Calculated properties

compound	symmetry	functional	result
CaMg2Ti2O7	Cmc21	r2SCAN + spin-orbit coupling	SOC-induced valence-band spin splitting 13 meV; conduction-electron spin splitting 0.00 meV
Ba2Ag5Ga4	C2/m	DFT-r2SCAN	occupation n_5p per Ba atom 6.0; DOS-weighted average of E − EF over occupied Ba 5p states -14.10 eV; occupation n_4d per Ag atom 9.8; DOS-weighted average of E − EF over occupied Ag 4d states -5.10 eV; occupation n_4s per Ga atom 1.3; DOS-weighted average of E − EF over occupied Ga 4s states -6.65 eV
Ga2Al2Sn	P4/mbm	DFT-r2SCAN	ε1 at 633 nm -58; optical dielectric constant (imaginary part, 633 nm) 18
PdCu2	I4/mmm	DFT-r2SCAN	reflectance (λ = 450 nm) 57 %; reflectance (λ = 550 nm) 62 %; reflectance (λ = 633 nm) 64 %; reflectance (λ = 650 nm) 65 %
C8H16Au2N8Pt	P-1	r2SCAN+rVV10	hole effective mass along the a axis 0.15 m_e; hole mass 2° off the (010) normal 35 m_e
Li2Ni3RhO8	C2/m	DFT-HSE06	theoretical direct band gap 1.20 eV
calcium pyroborate (Ca2B2O5)	P21/c	DFT-r2SCAN	bandgap pressure coefficient αP 72.0 meV/GPa; theoretical volume deformation potential of the band gap aV -6.15 eV; theoretical hydrostatic deformation potential of the lowest direct gap (dE/d ln V) -6.15 eV; bulk modulus 85.5 GPa
LiTlAg2Br6	R3	DFT-HSE06	theoretical VBM–CBM gap 1.39 eV